Calculated properties

A sodium–germanium defect pair (Na_i–Ge_Si) in alpha-quartz silicon dioxide (charge 0, spin 1/2, about C1 symmetry, nucleus: Na with 6 O at 2.19 to 2.41 Å, part of the defect, 2.76 Å from the atom with the most spin) was studied in DD-PBE0 on HSE06 geometries (remark: this charge is never the stable one), where its e²qQ/h for ²³Na equals -3.78 MHz and its Voronoi spin population of the atom equals 0.001 electrons.

Within PBEsol on HSE06 geometries, a scandium–sodium defect pair (Sc_Ti–Na_Sr) in tetragonal strontium titanium oxide (charge -1, spin 1/2, about C1 symmetry, nucleus: Na with 9 O at 2.52 to 2.89 Å, part of the defect, 2.74 Å from the atom with the most spin) (remark: this charge is never the stable one; some of the distortion may be the host's own) is found to have an e²qQ/h for ²³Na of 0.57 MHz and a Voronoi spin population of the atom of -0.001 electrons.